Computed values

Nb2CN (space group P4/mmm), +2.25% shear strain between [110] and [001] by WC (remark: doubtful: the differences between the cells may be largely numerical noise or rounding) -> density of states within about 0.2 eV of the Fermi level 0.432 states/eV per atom
CaY6Li (space group P-6m2) by LDA (VWN) -> density of states within about 0.2 eV of the Fermi level 2.055 states/eV per atom